First-principles data

Task: estimate the DFT (PBEsol) result for CrFeTe₂ (Pmma) (1/1 superlattice) (remark: not the ground state).
Answer: average distance between Fe and its 8 nearest neighbours 2.685 Å